We ran r2SCAN+rVV10 on the (13-41) face of La3AsSe3 (R3c, no. 161) (remark: may be polar) and found that its E_surf is 1.02 J/m2.
When LiRu2O4 (Pnma, no. 62) is calculated with DFT (r2SCAN) (remark: the magnetic order is undecided), the site magnetic moment (max.) is 0.43 μB, the magnetization is 0.00 T and the abs(P(E_F)) is 0.00 %.
When Cs2NdScTe4 (Pmma, no. 51) is calculated with DFT (r2SCAN), the bulk modulus B is 29 GPa.
When Zn3Ga10Ge3P16 (P-43n) is calculated with the study of doping limits (r2SCAN, against HSE06's band edges), the p-type Fermi-level pinning energy above the valence-band maximum is 0.28 eV, the n-type Fermi-level limit below E_C is 0.72 eV and the lower of the n-type and p-type doping limits is 0.28 eV.
When helium in an interstitial position in ScCu4P2 (P4_2/mnm, no. 136) is calculated with DFT (r2SCAN) (remark: in a cell of 28 atoms), the single-atom helium binding energy in the host is -2.80 eV and the ΔV_rel(He_i) is 6.6 Å3.
When Cu4Mg4NiO9 (C2/m, no. 12) is calculated with hybrid DFT (HSE06), the net magnetization is 0.00 Bohr magnetons per atom.
We ran DFT (r2SCAN) on Y2Fe9Al8 (R-3m, no. 166) and found that its volume per atom is 14.5 Å^3/atom.
We ran hybrid DFT (HSE06) on rubidium tellurate (C2/m, no. 12) and found that its formation enthalpy is -1.38 eV/atom.
When MgHf14N14Cl14 (R-3, no. 148) is calculated with DFT (r2SCAN), the shear elastic modulus is 30 GPa and the Young's modulus is 77 GPa.
When cubic antiperovskite Ca3GeO (Pm-3m, no. 221) is calculated with DFT (r2SCAN), the formation enthalpy is -1.74 eV/atom.
We ran r2SCAN+U on nickel antimonate (P4_2/mnm, no. 136) and found that its bulk modulus B is 202 GPa.
When La2SnS5 (Pbam, no. 55) is calculated with hybrid DFT (HSE06), the calculated E_g^dir is 0.73 eV.
When W4Ga (Fmmm, no. 69) is calculated with DFT (r2SCAN), the net magnetization is 0.00 Bohr magnetons per atom.
We ran r2SCAN+rVV10 on Ba5Ru2O9I2 (R3m) and found that its bulk modulus B is 36 GPa.
We ran DFT (r2SCAN) on Hf5As2N4 (R-3m, no. 166) and found that its net magnetization is 0.00 Bohr magnetons per atom.
When the (010) face of wurtzite-kesterite silver zinc tin sulfide is calculated with the study of adsorption in HSE06+D4 (starting from r2SCAN+rVV10's structures), the adsorption energy ΔE_O calculated with HSE06+D4 is 2.37 eV, the adsorption energy ΔE_S calculated with HSE06+D4 is 0.85 eV and the HSE06+D4 adsorption energy difference (O minus S) is 1.52 eV.
Measurements on UO2(SO4) (phase not stated) find a density of 5.24 g/cm³. When UO2(SO4) (P-1) is calculated with r2SCAN+rVV10, the volumetric mass density is 5.32 g/cm³, the energy above the convex hull of competing phases is 20 meV per atom and the E_coh per atom is 5.63 eV/atom.
We ran r2SCAN+rVV10 on sodium amidoborane (Pbca, no. 61) and found that its formation enthalpy is -0.42 eV/atom.
When Mg3Ga2Te4O18 (P321) is calculated with DFT (r2SCAN), the volume per atom is 11.2 Å^3/atom.
We ran r2SCAN+rVV10 on Ga12SbAs4P7 (Cm, no. 8) and found that its volumetric mass density is 4.75 g/cm³, its energy above the convex hull of competing phases is 33 meV per atom and its E_coh per atom is 3.61 eV/atom.
We ran r2SCAN for the defects, against the other code's G0W0 band edges on Ruddlesden–Popper Sr3Ti2O7 and found that its p-type pinning level above the G0W0 valence band edge is 1.50 eV and its n-type doping limit below the G0W0 CBM is -1.14 eV.
When HfGa23Al8Sb32 (Imm2, no. 44) is calculated with r2SCAN+rVV10, the formation enthalpy is -0.19 eV/atom.
We ran DFT (r2SCAN) on VW4 (I4/mmm, no. 139) and found that its volume per atom is 15.3 Å^3/atom.
When Mg2CdZn2S5 (I-4m2, no. 119) is calculated with DFT (r2SCAN), the net magnetization is 0.00 Bohr magnetons per atom.